## amorphous Ga-Zn oxide (Ga:Zn = 1:2), O atom (bonded to 1 Ga and 3 Zn at 1.87 to 2.06 Å) (the lower in coupling of 2 such), defect-free, quenched sample 6
HSE06 on r²SCAN geometries results
remark: such values missed their lab check; a learned potential made the glass
¹⁷O quadrupole coupling constant (C_Q): -3.81 MHz

## interstitial Si near the interface of SiO2 on Si3N4, 2.3 Å into the amorphous Si3N4 from interface 1, bonded to 2 N at charge +2, bonded to 1 N + 3 Si at charge -2
r2SCAN results
remark: one site in one model; the glass itself may hold the carrier; its rebonding leaves an atom further out short of a bond; not converged with the cell's size; the same calculation in HSE06 missed its lab check
(+2/+1) charge transition level above the VBM of amorphous Si$_3$N$_4$: 0.18 eV